r2SCAN run on monoclinic Cu4K4OCl10 [No. 15] finished: hole mass (along c) = 7.7 m_e
r2SCAN+U+rVV10 run on Ni(NH3)2Cl2 [C2/m] finished: hole mass (at 3° from c) = 3.1 m_e, hole mass (at 3° from the normal to the bc plane) = 4.8 m_e, hole mass (along b) = 24 m_e
r2SCAN+rVV10 run on monoclinic Ag(C6H4N2)2(NO3) [No. 5] finished: hole mass (along c) = 2.4 m_e, hole mass (along b) = 5.8 m_e
r2SCAN+rVV10 run on Na2BiInTe4 [P2/m] finished: hole mass (along b) = 0.37 m_e, hole mass (at 2° from the normal to the bc plane) = 0.66 m_e, hole mass (at 2° from c) = 2.1 m_e
r2SCAN run on monoclinic LaSO5H [No. 14] finished: hole mass (at 15° from c) = 1.3 m_e, hole mass (at 15° from the normal to the bc plane) = 3.6 m_e
r2SCAN run on Rb2LiAuH4 [Fddd] finished: hole mass (along a) = 1.2 m_e, hole mass (along c) = 3.0 m_e, hole mass (along b) = 9.3 m_e
r2SCAN+rVV10 run on orthorhombic CdSr2AsP [No. 36] finished: hole mass (along a) = 0.22 m_e, hole mass (along b) = 0.98 m_e, hole mass (along c) = 1.5 m_e
r2SCAN run on tetragonal RhLaNaH5 [No. 129] finished: hole mass (in the ab plane) = 1.0 m_e, hole mass (along c) = 1.2 m_e
r2SCAN run on orthorhombic PdRaO2 [No. 63] finished: hole mass (along c) = 0.35 m_e, hole mass (along a) = 9.4 m_e, hole mass (along b) = 29 m_e
r2SCAN+rVV10 run on HfS2Br2 [P-1] finished: hole mass (at 21° from [1−11]) = 1.1 m_e, hole mass (at 17° from a) = 2.1 m_e, hole mass (at 9° from [1−1−1]) = 13 m_e
r2SCAN+rVV10 run on tetragonal C12H36Br2P4Tc [No. 121] finished: hole mass (in the ab plane) = 11 m_e, hole mass (along c) = 8.2 m_e
r2SCAN+U+rVV10 run on trigonal TiBr2 (titanium(II) bromide) [No. 164] finished: hole mass (in the ab plane) = 4.6 m_e